| Crystal | Symmetry | Functional | Average volume per atom [Å³/atom] |
|---|---|---|---|
| BaLaAsO | P21/c | HSE06+D3 | 25 |
| GdZr3N4 | Pm-3m | r2SCAN | 13 |